According to LAK on r²SCAN geometries, an H atom (of a hydroxyl; nearest O at 0.998 and 1.75 Å; its O has In at 2.18 Å (which has 6 O), In at 2.23 Å (5 O), In at 2.32 Å (5 O)) at interstitial H (charge +1; as a hydroxyl; nearest metals In at 2.6 Å, Ga at 2.7 Å, In at 2.7 Å, In at 2.9 Å and In at 3.0 Å) in amorphous In-Ga-Zn oxide (In:Ga:Zn = 3:1:1) (remark: such values missed their lab check, which had only other elements; a learned potential made the glass) has a ²H QCC (C_Q) of 0.199 MHz and an EFG tensor asymmetry of 0.04.